Within r²SCAN, Ni in bcc Mo at the Σ = 3 symmetric tilt boundary, GB plane (111), rotation axis [1-10] (solute on the Mo site 1.9 Å away from the interface plane, boundary area of 0.69 nm² per solute atom) (remark: this method missed its lab check) is found to have a segregation energy ΔE_seg from a bulk Mo substitutional site (negative if bound) of -0.34 eV.